Calculated properties

| crystal | space group | theory | average distance from the Te site to its 4 nearest neighbors [angstrom] |
|---|---|---|---|
| Be2ZnCdTe4 | Pc | HSE | 2.598 |